Calculated properties

AM05 predicts that Cu-site Ir (Ir$_{Cu}$) in 3R-copper indium oxide (on 1 of 13 sublattice sites) (remark: doubtful: the moment doesn't fit the electron count, so bands are partly filled on this k-mesh) has a net spin moment of the cell of 2.249 μB and a largest spin moment on one atom of 1.498 μB. DFT-HSE06 predicts that a neutral vacancy on the P sublattice (V$_{P}$) (site 7 of 8) in InGaP$_2$ (space group R3m) (48-atom simulation cell) (remark: doubtful) has a net spin moment of the cell of 0.500 μB and a largest spin moment on one atom of 0.050 μB. SCAN+rVV10 predicts that neutral interstitial P (P$_{i}$) in K$_3$NaP$_2$O$_6$F$_2$ (space group P$\bar{3}$m1) (42-atom simulation cell) has a net spin moment of the cell of 1 μB and a largest spin moment on one atom of 0.146 μB. TASK predicts that a neutral Bi antisite on the Se site (Bi$_{Se}$) (site 2 of 2) in HBiSe$_2$O$_6$ (space group Cmc2$_1$) (60-atom simulation cell) has a net spin moment of the cell of 1.006 μB and a largest spin moment on one atom of 0.194 μB. DFT-r2SCAN gives Ge-site Co (Co$_{Ge}$) in thortveitite-type indium germanate (space group C2/m) (on 1 of 8 sublattice sites) a net spin moment of the cell of 5 μB and a largest spin moment on one atom of 3.094 μB. PBEsol+SOC gives a neutral vacancy on the Zn sublattice (V$_{Zn}$) in BeZnS$_2$ (space group I$\bar{4}$2d) (32-atom simulation cell) (remark: doubtful: the moment doesn't fit the electron count, so bands are partly filled on this k-mesh) a net spin moment of the cell of 1.115 μB, a largest spin moment on one atom of 0.163 μB and a largest orbital moment on one atom, in size of 0.001 μB. DFT-PBEsol predicts that Cl substituting for Se (site 2 of 2) in Na2PdSe2 (space group Cmc21) (8.33% Cl) (remark: doubtful: the moment doesn't fit the electron count, so bands are partly filled on this k-mesh) has a net spin moment of the cell of 0.778 μB and a largest spin moment on one atom of 0.150 μB. DFT-r2SCAN gives Hf-site Mg (Mg$_{Hf}$) in ferroelectric orthorhombic hafnium oxide (on 1 of 8 sublattice sites) a net spin moment of the cell of 2 μB, a largest spin moment on one atom of 0.585 μB and a median energy of the optical transitions of 1.951 eV. DFT-PBEsol gives a neutral vacancy on the Pb sublattice (V$_{Pb}$) in Sr$_2$TiPbO$_6$ (space group P2$_1$/c) (40-atom simulation cell) a net spin moment of the cell of 4 μB and a largest spin moment on one atom of 0.626 μB. DFT-PBEsol gives O-site Cl (Cl$_{O}$) in melilite-type Sr$_2$MnGe$_2$OS$_6$ (on 1 of 4 sublattice sites) (remark: not the ground state) a net spin moment of the cell of 19 μB and a largest spin moment on one atom of 3.963 μB. DFT-r2SCAN predicts that Cu-site vanadium in 2H-ScCuO$_2$ (25% V doping) (remark: doubtful: the moment doesn't fit the electron count, so bands are partly filled on this k-mesh) has a net spin moment of the cell of 2.48 μB and a largest spin moment on one atom of 1.723 μB. r²SCAN+rVV10 gives a neutral P-on-Li antisite in LiCoPO4 (space group C2/c) (42-atom cell) a net spin moment of the cell of 18 μB and a largest spin moment on one atom of 2.659 μB. BEEF-vdW gives Te-site As (As$_{Te}$) in Ag$_2$In$_2$S$_3$Te (space group C2) (12.5% As doping) a net spin moment of the cell of 1 μB and a largest spin moment on one atom of 0.235 μB. DFT-PBEsol predicts that a zirconium dopant on a tungsten site (Zr_W) in Mn₄NbW (space group F4̄3m, #216) (1 out of 4) (remark: doubtful) has a net spin moment of the cell of 3.594 μB. DFT-PBEsol gives a neutral vacancy on the Y sublattice (v$_{Y}$) (6-fold site) in Y$_3$VO$_7$ (space group C222$_1$) (44-atom simulation cell) a net spin moment of the cell of 2.9 μB and a largest spin moment on one atom of 0.370 μB. r²SCANh predicts that Cd-site Ni (Ni$_{Cd}$) in cinnabar-type cadmium telluride (on 1 of 12 sublattice sites) has a net spin moment of the cell of 2 μB and a largest spin moment on one atom of 1.429 μB.